Calculated properties

formula, system, functional, remark, result
fluorine incorporated in place of oxygen in the amorphous In2O3 network, "O site, first-shell In at 2.12, 2.15, 2.17 and 2.47 Å in the undefected cell", HSE06 (relaxed in HSE06), a learned potential made the glass; not checked against measurements; one site in one model, "energy of the oxygen vacancy filling reaction with half a molecule of F2 (defect charge 0 unfilled and +1 filled, Fermi level at the conduction band minimum, negative if favoured) -4.65 eV; energy of the oxygen vacancy filling reaction with half a molecule of F2 (defect charge +2 unfilled and +1 filled, Fermi level at the conduction band minimum, negative if favoured) -3.92 eV"
F_O in amorphous In-Ga-Zn-O (In:Ga:Zn = 1:1:2), "on a fourfold-coordinated O site with Zn (1.97, 2.07 Å) and In (2.13, 2.29 Å) neighbors in the defect-free host", DD-PBE0, a learned potential made the glass; not checked against measurements; one site in one model, "energy of the oxygen vacancy filling reaction with half a molecule of F2 (defect charge 0 unfilled and +1 filled, Fermi level at the conduction band minimum, negative if favoured) -4.00 eV; energy of the oxygen vacancy filling reaction with half a molecule of F2 (defect charge +2 unfilled and +1 filled, Fermi level at the conduction band minimum, negative if favoured) -5.72 eV"
Cl_O in amorphous In-Ga-Zn-O (In:Ga:Zn = 2:1:2), "O site with d(O–Ga) = 1.82 Å and d(O–In) = 2.17, 2.27, 2.31 Å in the defect-free cell", r²SCAN, a learned potential made the glass; not checked against measurements; one site in one model, "energy of the oxygen vacancy filling reaction with half a molecule of Cl2 (defect charge 0 unfilled and +1 filled, Fermi level at the conduction band minimum, negative if favoured) -1.72 eV; energy of the oxygen vacancy filling reaction with half a molecule of Cl2 (defect charge +2 unfilled and +1 filled, Fermi level at the conduction band minimum, negative if favoured) -1.40 eV"
chlorine substituting for oxygen in amorphous InGaZnO4 generated with a cooling rate of 270 K/ps, mean value over the sites, DD-PBE0, a learned potential made the glass; not checked against measurements; the sites that gave a value needn't be typical, "energy of the oxygen vacancy filling reaction with half a molecule of Cl2 (defect charge 0 unfilled and +1 filled, Fermi level at the conduction band minimum, negative if favoured) -1.40 eV; energy of the oxygen vacancy filling reaction with half a molecule of Cl2 (defect charge +2 unfilled and +1 filled, Fermi level at the conduction band minimum, negative if favoured) -2.40 eV"
N_O in amorphous In-Ga-Zn-O (In:Ga:Zn = 3:2:1), host O site with Ga/In/In/Zn neighbours originally at 1.91/2.17/2.21/2.24 Å, HSE06 (relaxed in HSE06), "a learned potential made the glass; not checked against measurements, and a related check on crystals missed; one site in one model", "energy of the oxygen vacancy filling reaction with half a molecule of N2 (defect charge 0 unfilled and -1 filled, Fermi level at the conduction band minimum, negative if favoured) 0.00 eV; energy of the oxygen vacancy filling reaction with half a molecule of N2 (defect charge +2 unfilled and -1 filled, Fermi level at the conduction band minimum, negative if favoured) 0.79 eV"
F_O in amorphous In-Zn oxide (In:Zn = 2:1), "at an O site originally bonded to Zn at 1.87 Å, In at 2.04 Å, Zn at 2.05 Å", HISS, a learned potential made the glass; not checked against measurements; one site in one model, "energy of the oxygen vacancy filling reaction with half a molecule of F2 (defect charge 0 unfilled and +1 filled, Fermi level at the conduction band minimum, negative if favoured) -4.02 eV; energy of the oxygen vacancy filling reaction with half a molecule of F2 (defect charge +2 unfilled and +1 filled, Fermi level at the conduction band minimum, negative if favoured) -5.68 eV"
N on O's site in amorphous In-Ga-Zn oxide (In:Ga:Zn = 2:1:1), "at an O site originally bonded to Zn at 1.98 Å, In at 2.07 Å, In at 2.15 Å, In at 2.28 Å", DD-PBE0, "a learned potential made the glass; not checked against measurements, and a related check on crystals missed; one site in one model", "energy of the oxygen vacancy filling reaction with half a molecule of N2 (defect charge 0 unfilled and -1 filled, Fermi level at the conduction band minimum, negative if favoured) 0.91 eV; energy of the oxygen vacancy filling reaction with half a molecule of N2 (defect charge +2 unfilled and -1 filled, Fermi level at the conduction band minimum, negative if favoured) -0.14 eV"
N_O in amorphous In-Ga-Zn-O (In:Ga:Zn = 1:3:2), O site originally coordinated by two Ga at 1.82 and 1.83 Å and one Zn at 1.99 Å, DD-PBE0, "a learned potential made the glass; not checked against measurements, and a related check on crystals missed; one site in one model", "energy of the oxygen vacancy filling reaction with half a molecule of N2 (defect charge 0 unfilled and -1 filled, Fermi level at the conduction band minimum, negative if favoured) -0.69 eV; energy of the oxygen vacancy filling reaction with half a molecule of N2 (defect charge +2 unfilled and -1 filled, Fermi level at the conduction band minimum, negative if favoured) -3.46 eV"
N_O in amorphous In-Zn oxide (In:Zn = 1:1), "O site, first-shell In at 2.10, 2.14, 2.17 and 2.18 Å in the undefected cell", HSE06 (relaxed in HSE06), "a learned potential made the glass; not checked against measurements, and a related check on crystals missed; one site in one model", "energy of the oxygen vacancy filling reaction with half a molecule of N2 (defect charge 0 unfilled and -1 filled, Fermi level at the conduction band minimum, negative if favoured) 0.78 eV; energy of the oxygen vacancy filling reaction with half a molecule of N2 (defect charge +2 unfilled and -1 filled, Fermi level at the conduction band minimum, negative if favoured) 1.30 eV"
N_O in amorphous In-Zn oxide (In:Zn = 1:3), "O site with initial bond lengths O–Zn = 1.93, 1.96, 2.19 Å and O–In = 2.17 Å", HISS, "a learned potential made the glass; not checked against measurements, and a related check on crystals missed; one site in one model", "energy of the oxygen vacancy filling reaction with half a molecule of N2 (defect charge 0 unfilled and -1 filled, Fermi level at the conduction band minimum, negative if favoured) -0.47 eV; energy of the oxygen vacancy filling reaction with half a molecule of N2 (defect charge +2 unfilled and -1 filled, Fermi level at the conduction band minimum, negative if favoured) -0.52 eV"
Cl_O in amorphous In-Ga oxide (In:Ga = 3:1), "site: O, original bonds: O–In 2.06 Å, O–In 2.07 Å, O–In 2.10 Å", r²SCAN, a learned potential made the glass; not checked against measurements; one site in one model, "energy of the oxygen vacancy filling reaction with half a molecule of Cl2 (defect charge 0 unfilled and +1 filled, Fermi level at the conduction band minimum, negative if favoured) -2.23 eV; energy of the oxygen vacancy filling reaction with half a molecule of Cl2 (defect charge +2 unfilled and +1 filled, Fermi level at the conduction band minimum, negative if favoured) -1.34 eV"
F_O in amorphous In-Ga-Zn-O (In:Ga:Zn = 4:2:3), host O site with Ga/Zn/Zn/In neighbours originally at 1.82/1.97/2.02/2.26 Å, HSE, a learned potential made the glass; not checked against measurements; one site in one model, "energy of the oxygen vacancy filling reaction with half a molecule of F2 (defect charge 0 unfilled and +1 filled, Fermi level at the conduction band minimum, negative if favoured) -4.46 eV; energy of the oxygen vacancy filling reaction with half a molecule of F2 (defect charge +2 unfilled and +1 filled, Fermi level at the conduction band minimum, negative if favoured) -3.98 eV"
N_O in amorphous In-Ga oxide (In:Ga = 1:1), O site originally coordinated by Ga (1.81 Å) and two In (2.05 and 2.21 Å), HISS, "a learned potential made the glass; not checked against measurements, and a related check on crystals missed; one site in one model", "energy of the oxygen vacancy filling reaction with half a molecule of N2 (defect charge 0 unfilled and -1 filled, Fermi level at the conduction band minimum, negative if favoured) 0.55 eV; energy of the oxygen vacancy filling reaction with half a molecule of N2 (defect charge +2 unfilled and -1 filled, Fermi level at the conduction band minimum, negative if favoured) -0.12 eV"
F on O's site in amorphous In-Ga-Zn oxide (In:Ga:Zn = 2:3:1), mean over sites, HISS, a learned potential made the glass; not checked against measurements, "energy of the oxygen vacancy filling reaction with half a molecule of F2 (defect charge 0 unfilled and +1 filled, Fermi level at the conduction band minimum, negative if favoured) -4.20 eV; energy of the oxygen vacancy filling reaction with half a molecule of F2 (defect charge +2 unfilled and +1 filled, Fermi level at the conduction band minimum, negative if favoured) -5.26 eV"
N on O's site in amorphous In-Ga-Zn oxide (In:Ga:Zn = 1:4:1), "at an O site originally bonded to Ga at 1.82 Å, Ga at 2.03 Å, Ga at 2.18 Å, In at 2.34 Å", HSE, "a learned potential made the glass; not checked against measurements, and a related check on crystals missed; one site in one model", "energy of the oxygen vacancy filling reaction with half a molecule of N2 (defect charge 0 unfilled and -1 filled, Fermi level at the conduction band minimum, negative if favoured) -0.68 eV; energy of the oxygen vacancy filling reaction with half a molecule of N2 (defect charge +2 unfilled and -1 filled, Fermi level at the conduction band minimum, negative if favoured) -1.29 eV"
Cl_O in amorphous In-Zn oxide (In:Zn = 1:2), "at the oxygen position bound to zinc at 1.92, 1.99 and 2.08 Å and to indium at 2.10 Å before defect formation", HISS, a learned potential made the glass; not checked against measurements; one site in one model, "energy of the oxygen vacancy filling reaction with half a molecule of Cl2 (defect charge 0 unfilled and +1 filled, Fermi level at the conduction band minimum, negative if favoured) -1.46 eV; energy of the oxygen vacancy filling reaction with half a molecule of Cl2 (defect charge +2 unfilled and +1 filled, Fermi level at the conduction band minimum, negative if favoured) -1.91 eV"
N on O's site in amorphous In-Ga-Zn oxide (In:Ga:Zn = 1:2:1), "at an O site originally bonded to Ga at 1.85 Å, Zn at 1.94 Å, In at 2.27 Å", HSE, "a learned potential made the glass; not checked against measurements, and a related check on crystals missed; one site in one model", "energy of the oxygen vacancy filling reaction with half a molecule of N2 (defect charge 0 unfilled and -1 filled, Fermi level at the conduction band minimum, negative if favoured) 0.41 eV; energy of the oxygen vacancy filling reaction with half a molecule of N2 (defect charge +2 unfilled and -1 filled, Fermi level at the conduction band minimum, negative if favoured) -0.75 eV"
F_O in amorphous In-Ga-Zn-O (In:Ga:Zn = 3:1:1), mean value over the sites, DD-PBE0, a learned potential made the glass; not checked against measurements; the sites that gave a value needn't be typical, "energy of the oxygen vacancy filling reaction with half a molecule of F2 (defect charge 0 unfilled and +1 filled, Fermi level at the conduction band minimum, negative if favoured) -4.39 eV; energy of the oxygen vacancy filling reaction with half a molecule of F2 (defect charge +2 unfilled and +1 filled, Fermi level at the conduction band minimum, negative if favoured) -4.52 eV"
Cl_O in amorphous Ga-Zn oxide (Ga:Zn = 1:2), O site originally coordinated by two Ga at 1.83 and 1.85 Å and one Zn at 1.99 Å, HISS, a learned potential made the glass; not checked against measurements; one site in one model; includes a lasting rearrangement of the glass, "energy of the oxygen vacancy filling reaction with half a molecule of Cl2 (defect charge 0 unfilled and +1 filled, Fermi level at the conduction band minimum, negative if favoured) -1.55 eV; energy of the oxygen vacancy filling reaction with half a molecule of Cl2 (defect charge +2 unfilled and +1 filled, Fermi level at the conduction band minimum, negative if favoured) -3.87 eV"
nitrogen incorporated in place of oxygen in the amorphous Ga2O3 network, "site: O, original bonds: O–Ga 1.86 Å, O–Ga 1.89 Å, O–Ga 1.96 Å", HSE06 (relaxed in HSE06), "a learned potential made the glass; not checked against measurements, and a related check on crystals missed; one site in one model", "energy of the oxygen vacancy filling reaction with half a molecule of N2 (defect charge 0 unfilled and -1 filled, Fermi level at the conduction band minimum, negative if favoured) -1.32 eV"
N on O's site in amorphous In-Ga oxide (In:Ga = 1:5), "at an O site originally bonded to Ga at 1.85 Å, Ga at 1.86 Å, In at 2.18 Å", HSE, "a learned potential made the glass; not checked against measurements, and a related check on crystals missed; one site in one model", "energy of the oxygen vacancy filling reaction with half a molecule of N2 (defect charge 0 unfilled and -1 filled, Fermi level at the conduction band minimum, negative if favoured) 0.26 eV; energy of the oxygen vacancy filling reaction with half a molecule of N2 (defect charge +2 unfilled and -1 filled, Fermi level at the conduction band minimum, negative if favoured) -1.51 eV"
F_O in amorphous In-Ga-Zn-O (In:Ga:Zn = 10:1:1), "O site, first-shell In at 2.15, 2.15, 2.21 and 2.21 Å in the undefected cell", DD-PBE0, a learned potential made the glass; not checked against measurements; one site in one model, "energy of the oxygen vacancy filling reaction with half a molecule of F2 (defect charge 0 unfilled and +1 filled, Fermi level at the conduction band minimum, negative if favoured) -4.28 eV; energy of the oxygen vacancy filling reaction with half a molecule of F2 (defect charge +2 unfilled and +1 filled, Fermi level at the conduction band minimum, negative if favoured) -5.18 eV"
F_O in amorphous In-Ga-Zn-O (In:Ga:Zn = 5:1:6), "at the oxygen position bound to zinc at 1.94, 1.97 and 2.03 Å and to indium at 2.10 Å before defect formation", r²SCAN, a learned potential made the glass; not checked against measurements; one site in one model, "energy of the oxygen vacancy filling reaction with half a molecule of F2 (defect charge 0 unfilled and +1 filled, Fermi level at the conduction band minimum, negative if favoured) -5.30 eV; energy of the oxygen vacancy filling reaction with half a molecule of F2 (defect charge +2 unfilled and +1 filled, Fermi level at the conduction band minimum, negative if favoured) -4.22 eV"
F on O's site in amorphous In-Ga-Zn oxide (In:Ga:Zn = 1:3:6), "at an O site originally bonded to Zn at 1.97 Å, Zn at 1.97 Å, Zn at 1.98 Å, Zn at 2.07 Å", DD-PBE0, a learned potential made the glass; not checked against measurements; one site in one model, "energy of the oxygen vacancy filling reaction with half a molecule of F2 (defect charge 0 unfilled and +1 filled, Fermi level at the conduction band minimum, negative if favoured) -3.94 eV; energy of the oxygen vacancy filling reaction with half a molecule of F2 (defect charge +2 unfilled and +1 filled, Fermi level at the conduction band minimum, negative if favoured) -5.38 eV"